Computed values

Crystal	Symmetry	Method	Shear modulus [GPa]	Young's modulus [GPa]
CrVO4-type VPO4	-	r²SCAN	70	175
B2P2O7F2	P-1	r²SCAN	33	76
Ti3TcZn intermetallic	I4mm	r²SCAN	62	163
Ba(IO3)2	Pbcn	r2SCAN+rVV10	25	62
ordered In0.5Ga0.5As0.25P0.75	C2	r²SCAN	42	107
Ni(NO3)2	P21/c	r2SCAN+U	27	66
TaWSi4	P4/mmm	r²SCAN	184	429
BaSnIr2O6	C2/m	r²SCAN	44	114
sodium barium indium telluride (NaBa2InTe3)	R3m	r²SCAN	6	16
InSi2P	P21/m	r2SCAN+rVV10	48	119
ScSbS3	Pnma	r2SCAN+D4	23	58
strontium lanthanum bismuth sulfide (Sr5La19Bi3S29)	P1	r²SCAN	32	83
ruthenium vanadium silicide (Ru2VSi)	P4/mmm	r²SCAN	138	355
sodium carbide (NaC6)	P-6m2	r²SCAN	78	189
HgSiSe3	C2221	r²SCAN	14	35
Bi2O2ICl2	P-1	r2SCAN+rVV10	15	39
TcGa2Sn intermetallic	P21/c	r2SCAN+rVV10	65	165
Tb4Fe2O9	P21/c	r²SCAN	58	150
copper nickel oxide (CuNi3O4)	C2/m	r2SCAN+U+rVV10	88	231
Hf2Zr2CN3	R-3m	r²SCAN	175	430
platinum gallium oxide (PtGaO2)	P63/mmc	r²SCAN	96	252
cesium nickel oxide (Cs2NiO4)	Pnma	r2SCAN+U	12	32
magnesium aluminum hafnium nitride (MgAl4HfN6)	Cm	r²SCAN	94	241
BeFeSiO4	R3	r2SCAN+U	51	139
V2P2O7	P21/c	r2SCAN+U	55	143
RbFeF6	R-3	r2SCAN+U	9	24
IrSbSe	Pmn21	r²SCAN	78	196
La2(SeO3)3	Cc	r²SCAN	26	68
Rb6Mn2ZrO2F10	I4/mmm	r2SCAN+U+rVV10	24	62
titanium molybdenum nitride (TiMo3N4)	P-6m2	r²SCAN	221	550
FeAlBP3O12	P63	r2SCAN+U	54	134
KTlSe	Pbcm	r2SCAN+rVV10	10	26